First-principles data

When an O atom (bonded to 1 In and 2 Ga; 2.97 Å from the defect) at an O vacancy (charge +2; the missing O was bonded to 1 In and 2 Ga; nearest metals Ga at 2.1 Å, Ga at 2.4 Å, In at 2.5 Å, Ga at 3.6 Å and Ga at 3.6 Å) in a-InGaO (In:Ga = 1:5) is calculated with HSE06 on r2SCAN geometries (remark: such values missed their lab check; a learned potential made the glass; includes a lasting rearrangement of the glass; the sign means little, as η is near 1), the ¹⁷O quadrupolar coupling constant C_Q is 5.92 MHz. When an O atom (bonded to 2 Ga and 1 Zn; 3.50 Å from the defect) at an O vacancy (charge +2; the missing O was bonded to 2 Ga and 1 Zn; nearest metals Ga at 1.9 Å, Ga at 2.0 Å, Zn at 2.0 Å, Zn at 3.2 Å and Ga at 3.3 Å) in a-GaZnO (Ga:Zn = 2:1) is calculated with HSE06 on r2SCAN geometries (remark: such values missed their lab check; a learned potential made the glass; includes a lasting rearrangement of the glass), the ¹⁷O quadrupolar coupling constant C_Q is 5.11 MHz. We ran LAK on r2SCAN geometries on an O atom (bonded to 4 In at 2.13 to 2.28 Å) in a-InZnO (In:Zn = 2:1) (defect-free, quenched sample 5) (remark: such values missed their lab check; a learned potential made the glass) and found that its ¹⁷O quadrupolar coupling constant C_Q is 2.29 MHz. When an O atom (bonded to 4 In; 3.97 Å from the defect) at an O vacancy (charge +2; the missing O was bonded to 4 In; nearest metals In at 2.2 Å, In at 2.2 Å, In at 2.4 Å, In at 2.4 Å and In at 3.0 Å) in amorphous In-Zn oxide (In:Zn = 5:1) is calculated with HSE06 on r2SCAN geometries (remark: such values missed their lab check; a learned potential made the glass; the sign means little, as η is near 1), the ¹⁷O quadrupolar coupling constant C_Q is -2.03 MHz.